Computed values

Compound; System; Functional; Remark; Result
two CsCl-type RuAl(110) electrodes joined by 12.7 N atoms per nm²; written bottom/top, parallel close-packed rows; LDA + Landauer transport; "the same calculation in r2SCAN missed its lab check on sharp joins of pure metals; an idealized interface; its magnetic state is unsure; a lower structure may exist"; "Sharvin-corrected specific resistance 2.85 fΩ m²; mean electron reflectance 79.6 %; Landauer conductance divided by cross-sectional area 0.2791 ×10¹⁵ S/m²"
(41-53) boundary between twin-related grains of WC-type TaN; -; r2SCAN + Landauer transport; "this method missed its lab check on pure metals' clean boundaries; a lower structure may exist; sensitive to the cell, as the crystal has few channels"; "Sharvin-corrected specific resistance 38.7 fΩ m²; mean electron reflectance 55.7 %; Landauer conductance divided by cross-sectional area 0.01438 ×10¹⁵ S/m²"
the Al-terminated θ-CuAl2(110) / 7 atomic planes of N-terminated rock-salt TaN(111) / Al-terminated θ-CuAl2(110) junction; listed from the bottom up, matched at 3:7:3 surface cells, strained by up to 2.1%, each crystal's close-packed rows turned from the last one's by 17° then 17°; PBEsol + Landauer transport; "the same calculation in r2SCAN missed its lab check on sharp joins of pure metals; an idealized interface; a form of nearly equal energy has another resistance; a layer is distorted or partly rebuilt; this functional has a lower form; may not be converged"; "Sharvin-corrected specific resistance 12.4 fΩ m²; Landauer conductance divided by cross-sectional area 0.07436 ×10¹⁵ S/m²"
the Σ11 (7 7 10)/(1 1 14)[1-10] asymmetric tilt grain boundary in bcc W; -; PBEsol + SOC + Landauer transport; the same calculation in r2SCAN missed its lab check; "Sharvin-corrected specific resistance 1.84 fΩ m²; mean electron reflection probability for incidence from the (7 7 10) grain 58.9 %; mean electron reflection probability for incidence from the (1 1 14) grain 60.3 %; Landauer conductance divided by cross-sectional area 0.3239 ×10¹⁵ S/m²"
hcp Ru(0001) / 4 atomic planes of hcp Ti(0001) / CsCl-type RuAl(110) junction; bottom-up layer order, 12:10:6 surface meshes in the common cell, largest strain 3.7%, in-plane misorientation of close-packed rows 27° between layers 1 and 2 and 21° between layers 2 and 3; r2SCAN + Landauer transport; "this method missed its lab check on sharp joins of pure metals; an idealized interface"; "Sharvin-corrected specific resistance 2.86 fΩ m²; 1 − T̄ for electrons incident from the lower Ru (T̄ = mean transmission probability) 83.1 %; average electron reflection probability on incidence from the upper RuAl 79.2 %; Landauer conductance divided by cross-sectional area 0.2836 ×10¹⁵ S/m²"
Σ11 (332)[1-10] symmetric tilt grain boundary in rock-salt HfN; -; PBEsol + Landauer transport; "the same calculation in r2SCAN missed its lab check on pure metals' clean boundaries; may depend on the cell's size"; "Sharvin-corrected specific resistance 1.71 fΩ m²; mean electron reflectance 67.0 %; Landauer conductance divided by cross-sectional area 0.3922 ×10¹⁵ S/m²"